r2SCAN+rVV10 predicts that BeAgKCl4 in #11 has a K 3p orbital occupancy per atom of 6.0, an occupied K 3p band centre relative to the VBM of -12.20 eV, an Ag 4d orbital occupancy per atom of 9.9, an occupied Ag 4d band centre relative to the VBM of -1.27 eV, a Cl 3p orbital occupancy per atom of 5.5 and an occupied Cl 3p band centre relative to the VBM of -2.40 eV. DFT (r2SCAN) predicts that IrAcF7 in #4 has a net magnetization of 0.11 μB/atom. DFT (r2SCAN) predicts that Zn2Sr3Ge3 in #63 has a calculated energy gap of 0.00 eV. r2SCAN+rVV10 predicts that Pu2TlNa3Se6 in #12 has an energy separation to the next valence band of the same spin of 0.00 eV. r2SCAN with spin–orbit coupling gives Ba4P3 in Pbam a valence-band spin splitting of 0.00 meV, a valence-band spin-splitting coefficient α of 0.00 eV Å, a spin-splitting energy ΔE (CB) of 0.00 meV and a k-linear conduction-band spin-splitting coefficient of 0.00 eV Å. r2SCAN shifted to the HSE06 gap gives Bi2Rh2NbLa in #31 a calculated optical absorption onset relative to Eg of 0.25 eV, a photon energy hν at the 10 per micron onset of direct absorption of 1.66 eV, a direct optical absorption coefficient α at λ = 589 nm of 48 per μm and a maximum theoretical PV efficiency for a 0.5-micrometer-thick absorber (direct absorption only) of 25.4 %. DFT (r2SCAN) gives Cu2Zn6Al in C2/m a ρλ along the worst axis of 11.0 ×10⁻¹⁶ Ω m². r2SCAN+rVV10 predicts that BaGeSe2 in Pmc21 has a band gap pressure coefficient of -11.0 meV/GPa, a calculated dE_g/d ln V of 0.43 eV, a calculated direct band gap deformation potential ∂Eg,dir/∂ln V of 1.08 eV and an incompressibility K of 38.9 GPa. DFT (r2SCAN) predicts that Co2Er3Ge4 in #12 has a M_tot (excl. 4f) of 0.00 μB per formula unit. DFT (r2SCAN) gives TaFeCoPt in Pmmm a density of states at the Fermi level with spin-orbit coupling of 0.30 per eV per atom and an E_coh (SOC) of 5.78 eV/atom. hybrid DFT (HSE06) gives RhCo2KCl8 in #148 a calculated minimum direct band gap of 2.98 eV. DFT (r2SCAN) predicts that ZnPt3Pd12 in #123 has a saturation magnetization of 0.19 T and a DOS spin polarization at EF of -32 %.